DFT results

hexagonal Fe6 Ge1 Sn1 (space group P6̄m2, No. 187) by DFT-r2SCAN -> magnetization M 1.97 Bohr magnetons per atom
rhombohedral Hf16 O48 Os1 Zn15 (space group R3, No. 146) by DFT-HSE06 -> magnetization M 0.00 Bohr magnetons per atom
LiCu4As2 (space group R-3m) by DFT-r2SCAN -> magnetization M 0.00 Bohr magnetons per atom
monoclinic Bi1 C1 Ti2 (space group C2/m, No. 12) by r²SCAN+rVV10 (remark: the magnetic order is undecided) -> magnetization M 0.02 Bohr magnetons per atom
orthorhombic C1 Nd2 O5 (space group Cmcm, No. 63) by DFT-r2SCAN (remark: 4f moments left out) -> magnetization M 0.00 Bohr magnetons per atom
Pd5CuAu3In (space group C2/m) by DFT-r2SCAN -> magnetization M 0.00 Bohr magnetons per atom
trigonal Ca4 Cd5 F1 H1 O9 (space group P3̄m1, No. 164) by HSE06+D3 -> magnetization M 0.00 Bohr magnetons per atom
orthorhombic Al1 Au4 Cr1 (space group Pmmm, No. 47) by DFT-r2SCAN -> magnetization M 0.00 Bohr magnetons per atom